Within DFT-r2SCAN, cubic cobalt ruthenium silicide (CoRu3Si8) [Pm-3m, #221] (remark: doubtful: it includes the strain energy of another functional's geometry) is found to have a ΔE_mix vs. Fm-3m CoSi2 and Fm-3m RuSi2 of -18.38 meV/atom.
Within DFT-PBEsol, the (100) surface of Au3Bi [Pmmn] (4.6 Å film) is found to have a work function Φ of 5.12 eV.
Within RPBE, orthorhombic iron nickel boride (FeNiB2) [Amm2, #38] is found to have a DOS near E_F (about ±0.2 eV) of 0.379 states/eV per atom, a ⟨v_F⟩ of 3.538 10⁵ m/s, a spin polarisation near the Fermi level of 12.60 % and a largest local spin magnetic moment μ_spin of 1.197 μB.
monoclinic Ti3CN2 (010) [C2/c, #15] (4.5 Å film) was studied in DFT-PBE (remark: doubtful: it includes the strain energy of another functional's geometry), where its surface energy σ equals 3.48 J/m^2.
Sn2S2SeTe [P3m1] was studied in PBE+D3 (remark: doubtful), where its DOS near E_F (about ±0.4 eV) equals 0.258 states/eV per atom.
Within DFT-PBE, C40 NbGe2 (0001) (11.4 Å film) is found to have a work function Φ of 4.24 eV.
monoclinic SnGe2SiO8 [P2, #3] was studied in DFT-PBE, where its m_e* equals 0.22 m₀.
Within DFT (LDA), a sheet of HfZr2SnS8 [Cm] (1 layer) is found to have a VBM depth below vacuum of 6.58 eV.
trigonal intermetallic RhPd2 (0001) [P-3m1, #164] (13.5 Å film) was studied in DFT-PBEsol, where its calculated energy band gap equals 0.00 eV.
rhombohedral InGaNSb (11-20) [R3m, #160] (5.8 Å film) was studied in MACE-MPA-0 (machine-learned potential), where its surface energy σ equals 0.41 J/m^2.
A neutral Se vacancy defect (site 1 of 3) in trigonal ordered CdSe0.75Te0.25 [P3m1, #156] (32-atom cell, from the pure elements) was studied in SCAN (remark: doubtful: it includes the strain energy of another functional's geometry), where its ΔE_f equals 3.16 eV.
Within PW91, marcasite-type FeP2 (010) [Pnnm, #58] (16.9 Å film) (remark: doubtful) is found to have a VBM depth below vacuum of 5.28 eV.
Within AM05, a sheet of HfZrS2Se2 is found to have an E_vac − E_CBM of 5.32 eV.
ThRh2 [P63/mmc] was studied in DFT-r2SCAN, where its DOS near E_F (about ±0.2 eV) equals 0.251 states/eV per atom.
As substituting for O in CuO [P42/mmc] (1 in 16) was studied in DFT-PBEsol, where its a-axis lattice constant equals 2.945 angstrom, its unit-cell edge length c equals 5.148 angstrom, its average nearest-neighbor distance at the 4-coordinate dopant site equals 2.246 angstrom and its lattice volume change on a per-atom basis equals 4.273 %.
Within DFT-r2SCAN, monoclinic cesium bismuth chloride (Cs4Bi3Cl3) [Cm, #8] (remark: doubtful) is found to have a DOS near E_F (about ±0.4 eV) of 0.552 states/eV per atom.